{"formula": "Cu", "case": "slab model of the (111) surface, ≈10 Å thick, Cu → Sb substitution at the outermost Cu sites", "xc": "DFT-LDA", "mean density of states in a window of roughly ±0.2 eV centred on EF [states/eV per atom]": 0.325}
{"formula": "tetragonal Cd₄MgSe₅", "sg": "I4̄m2, #119", "xc": "MACE-MPA-0 (machine-learned potential)", "formation energy [eV/atom]": -0.76}